* LaIrPdSb₂ [P4/nmm, tetragonal], -4.5% strain applied along the [001] axis: vdW-DF-C09 electronic density of states near the Fermi level (within about 0.2 eV) 0.447 states/eV per atom